DFT results

TmAu(110)/calcium metaborate (001) interface; r2SCAN+rVV10 with HSE06 band edges (remark: this method failed a lab check: a barrier's change between two metals on one substrate; 4f levels left out); electron injection barrier: 1.81 eV; hole injection barrier: 5.41 eV
monolayer MoSe2 on TiC(100); r2SCAN+rVV10 with HSE06 band edges (remark: this method failed a lab check: a barrier's change between two contacts, against spectra); electron injection barrier: 0.746 eV; hole injection barrier: 1.06 eV
Ni3Ge(110)/Sr3GeO(100) interface; r2SCAN+rVV10 with HSE06 band edges (remark: this method failed a lab check: a barrier's change between two metals on one substrate); electron injection barrier: 0.894 eV; hole injection barrier: -0.237 eV
platinum(111)/InGaAs2(100) [zincblende (110)] interface, coincidence cell 4; r2SCAN+rVV10 with HSE06 band edges (remark: this method failed a lab check: a barrier's change between two metals on one substrate); electron injection barrier: -0.280 eV; hole injection barrier: 0.839 eV
Im-3m Nb(110) on I-42d CuGaS2(101); r2SCAN+rVV10 with HSE06 band edges (remark: this method failed a lab check: a barrier's change between two metals on one substrate); electron injection barrier: 0.645 eV; hole injection barrier: 1.54 eV
Sm on AlSb(001); r2SCAN with HSE06 band edges (remark: this method failed a lab check: a barrier's change between two contacts on one III–V crystal; this method failed a lab check: a barrier's change between two nitrides or other such compounds on Si or Ge; 4f levels left out); electron injection barrier: 0.457 eV; hole injection barrier: 1.11 eV
copper(111)/potassium chloride (100) interface; r2SCAN+rVV10 with HSE06 band edges (remark: this method failed a lab check: a barrier's change between two metals on one substrate); electron injection barrier: 2.75 eV; hole injection barrier: 3.85 eV
Fm-3m Cu(111) on Pnma Mg2SiO4(100); r2SCAN+rVV10 with HSE06 band edges (remark: this method failed a lab check: a barrier's change between two metals on one substrate); electron injection barrier: 3.47 eV; hole injection barrier: 3.31 eV